DFT results

FeCoSn2Si2 [No. 5]; DFT (LDA) (remark: doubtful: the cell and its end members may not have kept one structure); mixing energy relative to FeCoSn4 and FeCoSi4 in the I422 structure 155.1 meV per atom